First-principles data

With HSE06, we obtain for L12 TiPd₃ ((001) plane strained biaxially by -2%) (remark: without LO-TO splitting) a top optical phonon of 234 cm⁻¹.
With MACE-MPA-0 (machine-learned potential), we obtain for Zn2SnSiAs4 (I-42m) (at 0.5 GPa) (remark: without LO-TO splitting) a top optical phonon of 371 cm⁻¹.
With PET-OMat-S (machine-learned potential), we obtain for Cu₃PSe₄ (P4̄3m) (remark: without LO-TO splitting) a top optical phonon of 299 cm⁻¹.
Calculations on AgAl₄ (R3̄m) with LDA (remark: without LO-TO splitting) yield a top optical phonon of 333 cm⁻¹.